Calculated properties

When a (100)-oriented surface of ordered Hf₀.₂₅Ti₀.₇₅ (space group Imm2, #44) (4.5 Å thick film) is calculated with PBEsol, the surface energy per unit area is 2.00 J/m².

We ran PW91 on a (11-20)-oriented surface of B₂NP (space group R3m, #160) (13.0 Å thick film) (remark: doubtful: it includes the strain energy of another functional's geometry) and found that its surface energy per unit area is 0.37 J/m².

When the (11-20) surface of TiS (space group P-6m2) (6.5 Å film) is calculated with SevenNet-l3i5 (machine-learned potential), the surface energy per unit area is 1.36 J/m².

We ran LDA on the (100) surface of Ga2S3 (space group Imm2) (7.3 Å film) and found that its surface energy per unit area is 0.59 J/m².

We ran PET-OMAD-S (machine-learned potential) on a (10-10)-oriented surface of Nb₂C (space group P-3m1, #164) (5.4 Å thick film) and found that its surface energy per unit area is 2.91 J/m².

When a (100)-oriented surface of ordered PbSe₀.₈Te₀.₂ (space group C2/m, #12) (12.6 Å thick film) is calculated with PBE (remark: doubtful: it includes the strain energy of another functional's geometry), the surface energy per unit area is 0.33 J/m².

When a (11-20)-oriented surface of CuInO₂ (space group R3m, #160) (3.5 Å thick film) is calculated with PET-OMAD-S (machine-learned potential), the surface energy per unit area is 0.61 J/m².

We ran rVV10 on a (11-20)-oriented surface of ordered Mg₀.₅Hg₀.₅Se (space group R3m, #160) (10.7 Å thick film) (remark: doubtful: it includes the strain energy of another functional's geometry) and found that its surface energy per unit area is 0.45 J/m².

We ran PET-OMat-S (machine-learned potential) on a (010)-oriented surface of Y₂Sc₃N₅ (space group Immm, #71) (4.7 Å thick film) and found that its surface energy per unit area is 0.94 J/m².

We ran PBEsol on a (110)-oriented surface of W₃Mo₄ (space group C2/m, #12) (8.6 Å thick film) and found that its surface energy per unit area is 3.49 J/m².

We ran SevenNet-l3i5 (machine-learned potential) on the (110) surface of chalcopyrite CuGaSe2 (space group I-42d) (4.0 Å film) and found that its surface energy per unit area is 0.27 J/m².

When a (010)-oriented surface of TiPtSi₂ (space group Pmc2₁, #26) (18.7 Å thick film) is calculated with PBE, the surface energy per unit area is 1.28 J/m².

We ran MACE-MPA-0 (machine-learned potential) on a (001)-oriented surface of rutile-type RuO₂ (7.8 Å thick film) and found that its surface energy per unit area is 1.71 J/m².

We ran PET-MAD-S 1.6 (machine-learned potential) on a (11-20)-oriented surface of VWCN (space group R3m, #160) (6.1 Å thick film) and found that its surface energy per unit area is 2.29 J/m².

When a (100)-oriented surface of tetragonal CsHF₂ (12.2 Å thick film) is calculated with PBEsol, the surface energy per unit area is 0.16 J/m².

We ran PBE on the (11-20) surface of SrPtAs (space group P63/mmc) (6.5 Å film) and found that its surface energy per unit area is 0.92 J/m².

When a (110)-oriented surface of Fe₂CoAg (space group Pmmm, #47) (4.3 Å thick film) is calculated with PBE, the surface energy per unit area is 1.49 J/m².

When the (001) surface of Zn2C (space group P42/mnm) (8.2 Å film) is calculated with PBEsol+D3(BJ) (remark: doubtful: it includes the strain energy of another functional's geometry), the surface energy per unit area is 2.02 J/m².

When the (110) surface of L10 NiFe (space group P4/mmm) (7.1 Å film) is calculated with vdW-DF2 (remark: doubtful: it includes the strain energy of another functional's geometry), the surface energy per unit area is 2.10 J/m².

When a (100)-oriented surface of TaVP₂ (space group Imm2, #44) (4.9 Å thick film) is calculated with PET-OMat-S (machine-learned potential), the surface energy per unit area is 2.53 J/m².

We ran LDA on the (11-20) surface of Ga3AsSb2 (space group P3m1) (8.5 Å film) (remark: doubtful: it includes the strain energy of another functional's geometry) and found that its surface energy per unit area is 0.64 J/m².

We ran PBE on a (110)-oriented surface of rock-salt LaP (space group Fm-3m, #225) (12.7 Å thick film) (remark: doubtful: it includes the strain energy of another functional's geometry) and found that its surface energy per unit area is 1.19 J/m².

We ran rev-vdW-DF2 on a (100)-oriented surface of Nb₂Mo₃ (space group C2/m, #12) (6.5 Å thick film) and found that its surface energy per unit area is 3.33 J/m².

When a (100)-oriented surface of ordered Ge₀.₅Si₀.₅O₂ (space group Cmmm, #65) (15.3 Å thick film) is calculated with rigid-ion Morse (force field), the surface energy per unit area is 2.00 J/m².

When a (10-10)-oriented surface of PdTe₂ (space group P-3m1, #164) (7.0 Å thick film) is calculated with PBEsol, the surface energy per unit area is 0.45 J/m².

We ran PBEsol on the (100) surface of Si2CGe (space group P-4m2) (8.7 Å film) and found that its surface energy per unit area is 0.96 J/m².

When a (0001)-oriented surface of Cu₂Al₃ (space group P-3m1, #164) (10.0 Å thick film) is calculated with PBEsol, the surface energy per unit area is 1.38 J/m².

We ran r²SCAN on a (100)-oriented surface of ZrO₂ (space group P4₂/nmc, #137) (14.3 Å thick film) (remark: doubtful: the cells may differ in a second way, such as a distortion that only some of them made, so their differences needn't come from the stated change) and found that its surface energy per unit area is 1.30 J/m². When ZrO2 (tetragonal, P42/nmc) is measured, the mean surface energy is 0.9 J/m² (powder, nanostructure, surface enthalpy, nanocrystalline, area from XRD crystallite size, oxide melt solution calorimetry).

When a (010)-oriented surface of MnFe₃ (space group C2/m, #12) (7.2 Å thick film) is calculated with LDA (remark: doubtful), the surface energy per unit area is 3.71 J/m².

When a (110)-oriented surface of Pb₄SnSe₅ (space group I4/mmm, #139) (12.1 Å thick film) is calculated with r²SCAN (remark: doubtful: it includes the strain energy of another functional's geometry), the surface energy per unit area is 0.19 J/m².

When a (010)-oriented surface of ordered LiCl₀.₇₅Br₀.₂₅ (space group C2/m, #12) (3.6 Å thick film) is calculated with PBE (remark: doubtful: it includes the strain energy of another functional's geometry), the surface energy per unit area is 0.23 J/m².

We ran r²SCAN on a (11-20)-oriented surface of ScZn₂Te₃H (space group P-6m2, #187) (9.7 Å thick film) (remark: doubtful: it includes the strain energy of another functional's geometry) and found that its surface energy per unit area is 0.10 J/m².